Calculated properties

1. the reaction CHCCC* → CCCC* + H* on Ru(10-15): rev-vdW-DF2 C-H bond length in the transition state (breaking bond) 1.56 Å, modulus of the imaginary harmonic frequency of the transition structure on a rigid slab 819 1/cm, transition-state net Bader charge of the adsorbate -1.47 e, zero-point energy contribution to the forward activation barrier -0.15 eV